First-principles data

r2SCAN, initial state alone gives BaBi₂Pt₂ (P4/nmm, tetragonal) (element: Pt) a mean initial-state estimate of the Pt 4f7/2 binding energy of 70.58 eV and a range of the initial-state estimates of Pt 4f7/2 over the sites of 0.36 eV.
r2SCAN predicts that GaGeP (P3m1, trigonal) (remark: or more) has an electron mass in the heaviest direction of 50 mₑ and a hole mass in the heaviest direction of 50 mₑ.
HSE06 predicts that BNT (R3, rhombohedral) has a calculated band gap with spin-orbit coupling of 3.89 eV and an energy above competing phases of 16 meV/atom. Measurements on Na0.5Bi0.5TiO3 (alloy, R3c) find an optical gap of 3.03 eV (ceramic, UV-visible).
r2SCAN gives V2ZnB2 (Cmmm) (remark: the magnetic order is undecided) a largest atomic moment of 0.40 μB, a magnetisation of 0.00 T, a size of the spin polarisation at Fermi level of 0.0 % and a lead of parallel spins over the best other order of -2.2 meV per magnetic atom.